| Crystal | Case | Theory | Remark | Transition level above the valence band top at +1% strain under uniaxial stress along [110] in the most favourable orientation (-2/-3) [eV] |
|---|---|---|---|---|
| zincblende GaSb | Ga–Ga defect pair (Ga_Sb–Ga_Sb), in its lowest form at each charge | hybrid DFT (HSE06) | the pair may not be bound; not checked against measurements | 0.639 |